DFT results

Crystal & Symmetry & Functional & Remark & Formation energy [eV per atom] \\
\hline
AuAgSrGe2 & I-4m2 & r2SCAN & - & -0.45 \\
Cu3Pt4 & R3 & LDA & doubtful: it includes the strain energy of another functional's geometry & -0.07 \\